Simulation summary

surface obtained by adding 0.8 HBr units per nm² to clean Si(100) with p(2×2) dimer buckling, recoil ejection of SiBr from the surface, SiBr with 3 Si-Si bonds to the surface given a translational kick straight out along the normal, its Si starting 2.09 Å under the highest atom, in a 1.18 nm² cell at 0 K | PBEsol on r2SCAN geometries (remark: the same calculation in r2SCAN missed its lab check on differences between elements' cohesive energies) | frozen-atom removal energy (to take neutral SiBr far away with every atom frozen) 6.30 eV
α-cristobalite SiO2(101) with a single-silanol density of 4.9 nm⁻², plus 3.7 HF/nm², recoil ejection of HF from the surface, HF kicked as a whole along the outward surface normal, no covalent bonds to the surface, F 0.45 Å below the highest atom, 1.63 nm² cell, 0 K | RPBE on r2SCAN geometries (remark: not checked against measurements) | frozen-atom removal energy (to take neutral HF far away with every atom frozen) 0.94 eV
fluorinated anatase TiO2(001), with 4.7 terminal F per nm², recoil ejection of O from the surface, oxygen at a depth of 0.91 Å from the slab's highest atom, attached through 2 O–Ti bonds, recoiling perpendicularly outward, 0 K, 1.28 nm² cell | RPBE on r2SCAN geometries (remark: not checked against measurements) | frozen-atom removal energy (to take neutral O far away with every atom frozen) 8.34 eV
initially clean Mo(100) surface with F at a coverage of 15.2 × 10¹⁴ cm⁻², recoil ejection of MoF3 from the surface, kick along the outward normal to the group MoF3 as a whole with ligands that it shared with its neighbours, which has 9 Mo-Mo and 3 F-Mo bonds to the surface and whose Mo lies 1.35 Å below the highest atom, 0.79 nm² cell at 0 K | r2SCAN+rVV10 on r2SCAN geometries (remark: the same calculation in r2SCAN missed its lab check on differences between elements' cohesive energies) | frozen-atom removal energy (to take neutral MoF3 far away with every atom frozen) 9.20 eV
surface formed when 12.5 Cl atoms per nm² are added to clean Ge(100) with p(2×2) dimer buckling, recoil ejection of GeCl2 from the surface, GeCl2 with 2 Ge-Ge bonds to the surface given a translational kick straight out along the normal, its Ge starting 1.46 Å under the highest atom, in a 1.28 nm² cell at 0 K | r2SCAN+rVV10 on r2SCAN geometries (remark: the same calculation in r2SCAN missed its lab check on differences between elements' cohesive energies) | frozen-atom removal energy (to take neutral GeCl2 far away with every atom frozen) 2.62 eV
fluorinated bixbyite-phase In2O3 (111) surface with 3.4 bridging F per nm², recoil ejection of O from the surface, θ = 25° from the outward normal, φ random over open azimuths, O with 3 O-In surface bonds sitting 0.63 Å beneath the highest atom, 1.78 nm² cell, T = 0 K | r2SCAN meta-GGA (remark: not checked against measurements) | frozen-atom removal energy (to take neutral O far away with every atom frozen) 6.26 eV
rearranged form of bare monoclinic HfO2(001), then modified (added HCl: 11.4 per nm²), recoil ejection of H2O from the surface, kick along the outward normal to the group H2O as a whole, which has 1 O-Hf bond to the surface and whose O lies 2.31 Å below the highest atom, 1.06 nm² cell at 0 K | PBEsol on r2SCAN geometries (remark: not checked against measurements) | frozen-atom removal energy (to take neutral H2O far away with every atom frozen) 1.79 eV
monoclinic ZrO2(-111), initially bare, with O replaced by 2 F at 3.0 per nm², recoil ejection of Zr from the surface, outward kick perpendicular to the surface on the Zr atom (4 Zr-O plus 3 Zr-F surface bonds, 1.76 Å below the top atom), 1.33 nm² supercell at 0 K | PBEsol on r2SCAN geometries (remark: not checked against measurements; the free atom's calculated spin isn't the real one's) | frozen-atom removal energy (to take neutral Zr far away with every atom frozen) 25.31 eV
AlN(10-10), with one OH on each top Al and one H on each top N, recoil ejection of Al from the surface, kick along the outward normal to the Al atom, which has 4 Al-N bonds to the surface and lies 3.09 Å below the highest atom, 0.93 nm² cell at 0 K | PBEsol on r2SCAN geometries (remark: not checked against measurements) | frozen-atom removal energy (to take neutral Al far away with every atom frozen) 14.10 eV
rearranged form of bare β-Ga2O3(010), recoil ejection of O from the surface, kick along the outward normal to the O atom, which has 3 O-Ga bonds to the surface and lies 1.53 Å below the highest atom, 1.37 nm² cell at 0 K | RPBE on r2SCAN geometries (remark: not checked against measurements) | frozen-atom removal energy (to take neutral O far away with every atom frozen) 6.23 eV
monolayer of MoS2, then modified (S replaced by O: 0.7 per nm²), recoil ejection of Mo from the surface, kick along the outward normal to the Mo atom, which has 5 Mo-S and 1 Mo-O bonds to the surface and lies 1.63 Å below the highest atom, 1.40 nm² cell at 0 K | r2SCAN+rVV10 on r2SCAN geometries (remark: not checked against measurements) | frozen-atom removal energy (to take neutral Mo far away with every atom frozen) 14.10 eV
initially bare MgO(100), with O replaced by 2 F at 2.8 per nm², recoil ejection of MgF from the surface, kick along the outward normal to the group MgF as a whole with ligands that it shared with its neighbours, which has 3 Mg-F and 1 F-Mg bonds to the surface and whose Mg is outermost, 1.41 nm² cell at 0 K | r2SCAN+rVV10 on r2SCAN geometries (remark: not checked against measurements) | frozen-atom removal energy (to take neutral MgF far away with every atom frozen) 11.14 eV
bare bixbyite Y2O3(111), recoil ejection of O from the surface, momentum imparted along the outward normal to the topmost atom, O, held to the surface by 3 O-Y bonds, 1.94 nm² surface cell at 0 K | r2SCAN meta-GGA (remark: not checked against measurements) | frozen-atom removal energy (to take neutral O far away with every atom frozen) 9.56 eV
initially bare Cu(111), then modified (added O: 6.1 per nm²), recoil ejection of Cu from the surface, kick along the outward normal to the Cu atom, which has 9 Cu-Cu and 1 Cu-O bonds to the surface and lies 1.13 Å below the highest atom, 0.66 nm² cell at 0 K | r2SCAN meta-GGA (remark: this method missed its lab check on differences between elements' cohesive energies) | frozen-atom removal energy (to take neutral Cu far away with every atom frozen) 5.14 eV
chlorinated α-Al2O3(0001), with 5.1 terminal Cl and 5.1 bridging OH per nm², recoil ejection of Cl from the surface, primary knock-on atom Cl in the topmost position, 1 Cl–Al bond to the slab, directed along the normal toward vacuum, 1.37 nm² cell, 0 K | HSE06 on r2SCAN geometries (remark: not checked against measurements) | frozen-atom removal energy (to take neutral Cl far away with every atom frozen) 5.33 eV
Si0.5Ge0.5(100)-(2×1) fully H-terminated on the dimers, with 6.5 Cl per nm² on former H sites, recoil ejection of GeCl from the surface, outward momentum normal to the surface imparted to the entire GeCl moiety, attached via 3 Ge–Si bonds with its Ge lying 2.09 Å beneath the topmost atom, 1.22 nm² simulation cell, 0 K | HSE06 on r2SCAN geometries (remark: not checked against measurements) | frozen-atom removal energy (to take neutral GeCl far away with every atom frozen) 5.47 eV
initially bare cubic TaN(100), then modified (N replaced by O: 5.2 per nm²), recoil ejection of N from the surface, nitrogen at a depth of 2.38 Å from the slab's highest atom, attached through 4 N–Ta bonds, recoiling perpendicularly outward, 0 K, 0.77 nm² cell | r2SCAN+rVV10 on r2SCAN geometries (remark: not checked against measurements; r2SCAN probably overstates the slab's magnetism) | frozen-atom removal energy (to take neutral N far away with every atom frozen) 8.80 eV
initially clean W(110) surface with H at a coverage of 7.1 × 10¹⁴ cm⁻², recoil ejection of H from the surface, momentum imparted along the outward normal to the topmost atom, H, held to the surface by 3 H-W bonds, 0.85 nm² surface cell at 0 K | PBEsol on r2SCAN geometries (remark: the same calculation in r2SCAN missed its lab check on differences between elements' cohesive energies) | frozen-atom removal energy (to take neutral H far away with every atom frozen) 3.20 eV
F-modified a-InGaZnO4 (O → 2 F, 3.4 per nm²), initially bare, recoil ejection of GaF from the surface, kick along the outward normal to the group GaF as a whole with ligands that it shared with its neighbours, which has 2 Ga-O, 2 Ga-F and 1 F-Zn bonds to the surface and whose Ga lies 1.52 Å below the highest atom, 1.16 nm² cell at 0 K | RPBE on r2SCAN geometries (remark: not checked against measurements; a learned potential made the glass) | frozen-atom removal energy (to take neutral GaF far away with every atom frozen) 7.54 eV
non-crystalline Si3N4 with NH2 and NH, rearranged, then with added HCl at an areal density of 3.4 nm⁻², recoil ejection of NH3 from the surface, whole NH3 group kicked along the outward surface normal, 1 N–Si bond to the surface, group's N atom 2.00 Å below the topmost atom, 1.16 nm² cell, 0 K | HSE06 on r2SCAN geometries (remark: not checked against measurements; a learned potential made the glass) | frozen-atom removal energy (to take neutral NH3 far away with every atom frozen) 3.59 eV
initially adsorbate-free GaAs(110) slab with Cl added at an areal density of 3.0 nm⁻², recoil ejection of GaCl from the surface, outward kick normal to the surface on all of GaCl including shared ligands, 3 Ga-As and 1 Cl-Ga bonds to the surface, Ga 1.91 Å below the highest atom, A = 1.35 nm², T = 0 K | RPBE on r2SCAN geometries (remark: not checked against measurements) | frozen-atom removal energy (to take neutral GaCl far away with every atom frozen) 3.53 eV
initially bare TiN(100), with N replaced by 3 Cl at 2.8 per nm², recoil ejection of TiCl from the surface, kick away from the surface along its normal, on TiCl as a whole incl. bridging ligands, 1 Ti-N, 3 Ti-Cl and 1 Cl-Ti anchoring bonds, Ti 0.48 Å below the topmost atom, 0.71 nm² cell, 0 K | RPBE on r2SCAN geometries (remark: not checked against measurements) | frozen-atom removal energy (to take neutral TiCl far away with every atom frozen) 6.92 eV
initially bare Al(110), then modified (added O: 2.2 per nm²), recoil ejection of AlO from the surface, kick along the outward normal to the group AlO as a whole with ligands that it shared with its neighbours, which has 6 Al-Al, 1 Al-O and 2 O-Al bonds to the surface and whose Al lies 1.29 Å below the highest atom, 0.90 nm² cell at 0 K | r2SCAN meta-GGA (remark: this method missed its lab check on differences between elements' cohesive energies) | frozen-atom removal energy (to take neutral AlO far away with every atom frozen) 7.34 eV
bare InAs(110), recoil ejection of As from the surface, kick along the outward normal to the As atom, which has 3 As-In bonds to the surface and is outermost, 1.57 nm² cell at 0 K | HSE06 on r2SCAN geometries (remark: not checked against measurements) | frozen-atom removal energy (to take neutral As far away with every atom frozen) 4.99 eV